r2SCAN run on Zn at the coincidence interface of Mo(110) with Ti-terminated TiN(111), most stable site, one solute atom per 0.98 nm², matched at 14:13 surface cells, rotated by 0.8°, TiN strained by 0.2% and -2.7% (remark: an idealized interface, with no sites tried inside the TiN) finished: d_min(Zn-Ti) at the Zn solute = 2.70 Å, d_min(Zn-Mo) at the Zn solute = 2.71 Å, d_min(Zn-N) at the Zn solute = 3.51 Å, Bader charge of solute Zn = -0.45 e, Hirshfeld magnetic moment of the zinc solute = 0.00 Bohr magnetons, zinc solute atomic volume from Voronoi analysis = 16.3 Å3